DFT results

(110) MgF<sub>2</sub> surface, ligand transfer F* + GaCl3 → Cl* + GaFCl2, which hands Cl to a top Mg atom (originally bonded to 5 F), 1.58 nm² cell
functional: HSE06-D3(BJ)//r²SCAN+rVV10
remark: not checked against measurements
adsorption energy before reaction (negative if bound): -1.76 eV

transition state in the aqueous oxidation of the Ge-Ge bond of GeH3-GeH3 (a cluster model of germanium) by H2SO5, 3 further explicit waters, etchant at 1 mol/L, its parts already together, one-step oxidation; at this point: 2 Ge-O bonds form, Ge-Ge breaks, O-O breaks and 2 H transfers
functional: B3LYP-D4/C-PCM
Ge-Ge distance (bond to the leaving group): 2.602 Å
magnitude of the imaginary frequency: 533 cm-1
Ge-O distance (forming bond): 2.410 Å
angle between the forming bond and the bond to the leaving group: 60 degrees